Sc3PdGe3 (space group C2/m), (001) surface, 12.3 Å film by HISS -> DOS within ~0.2 eV of E_F 0.362 states/eV per atom
SnSi2 (space group P2/m) by HISS -> calculated largest eigenvalue gap in the neighborhood of the Fermi level 0.830 eV, calculated highest occupied to lowest unoccupied eigenvalue gap 0.830 eV